Crystal  Space group  Theory  Static k value  experimental value
lithium dihydrogen phosphate (LiH<sub>2</sub>PO<sub>4</sub>)  Cc  r²SCAN  5.4  -
CsNaHfF6  P63mc  r2SCAN+rVV10  5.3  -
F1 O7 Ta3  Pmma  r2SCAN+rVV10  43.3  -
potassium stannate (K<sub>2</sub>SnO<sub>3</sub>)  Pnma  r²SCAN  7.9  -
Ba1 Co1 H6 Li1  Cm  r²SCAN  9.0  -
La1 O3 Sb1  P2<sub>1</sub>/c  r²SCAN  11.7  -
Cs1 Ga1 Te2  I4/mcm  r2SCAN+rVV10  8.7  -
Ba1 Bi2 S4  Pnma  r²SCAN  42.6  -
H3 I1 N1 Na1  P2<sub>1</sub>/m  r2SCAN+rVV10  5.0  -
stannous fluoride (SnF<sub>2</sub>)  Ama2  r²SCAN  12.1  -
H2 Li1 P1 S2  C2/m  r2SCAN+D4  5.2  -
marcasite-type FeP2  Pnnm  r²SCAN  30.4  -
Bi1 In1 Li2 S4  Imma  r²SCAN  56.0  -
Cs2 Po1 S1 Se1  Imm2  r²SCAN  35.2  -
stolzite (lead tungstate)  -  r²SCAN  23.9  static permittivity 21.4 (ceramic, microwave frequency)
potassium tetrasilicate (K<sub>2</sub>Si<sub>4</sub>O<sub>9</sub>)  P2<sub>1</sub>2<sub>1</sub>2<sub>1</sub>  r²SCAN  7.0  -